Calculated properties

compound	space group	method	remark	result
NiMoN₂	P6₃/mmc, #194	r²SCAN	-	max. atomic moment 1.37 μB; magnetic polarization J 0.00 T; magnitude of the spin polarisation P at the Fermi energy 0.00 %; FM stabilisation energy against the most favourable competing order -114 meV per magnetic atom
Nb5Co4Ge	P4/mmm	r²SCAN	-	max. atomic moment 1.81 μB; magnetic polarization J 0.00 T; magnitude of the spin polarisation P at the Fermi energy 0.00 %; FM stabilisation energy against the most favourable competing order -10 meV per magnetic atom
Cd₂NiO₃	P-3m1, #164	r2SCAN+U	-	max. atomic moment 1.70 μB; magnetic polarization J 0.00 T; FM stabilisation energy against the most favourable competing order -3 meV per magnetic atom
Nd4Cu5O11	C2/m	r2SCAN+U	4f moments left out	max. atomic moment 0.61 μB; magnetic polarization J 0.00 T
NiGa₂ZrN₄	Cm, #8	r²SCAN	the magnetic order is undecided	max. atomic moment 1.47 μB; magnetic polarization J 0.13 T; magnitude of the spin polarisation P at the Fermi energy 21 %; FM stabilisation energy against the most favourable competing order 0.0 meV per magnetic atom
Ni2SnRuO6	P-1	r2SCAN+U+rVV10	the magnetic order is undecided	max. atomic moment 1.66 μB; magnetic polarization J 0.00 T; magnitude of the spin polarisation P at the Fermi energy 0.00 %; FM stabilisation energy against the most favourable competing order -75 meV per magnetic atom
Mn2PdGa	I4/mmm	r²SCAN	-	max. atomic moment 3.94 μB; magnetic polarization J 0.00 T; magnitude of the spin polarisation P at the Fermi energy 0.00 %; FM stabilisation energy against the most favourable competing order -28 meV per magnetic atom
CuCoB₂O₅	P-1, #2	r2SCAN+U	-	max. atomic moment 2.61 μB; magnetic polarization J 0.00 T; FM stabilisation energy against the most favourable competing order -9 meV per magnetic atom